Calculated properties

ωB97M-V//ωB97X-D3(BJ) gives the gas-phase ligand exchange Cu(Me-amd) + AlH3 → CuH + AlH2(Me-amd) (Me-amd: N,N'-dimethylacetamidinate) (remark: not checked against measurements) a 298 K reaction enthalpy of -151.7 kJ mol⁻¹, a ΔG_rxn (100 °C, 1 bar) of -148.2 kJ mol⁻¹, a ΔG_rxn (200 °C, 1 bar) of -147.0 kJ mol⁻¹, a ΔG_rxn (300 °C, 1 bar) of -145.9 kJ mol⁻¹ and a ΔG_rxn (400 °C, 1 bar) of -144.8 kJ mol⁻¹.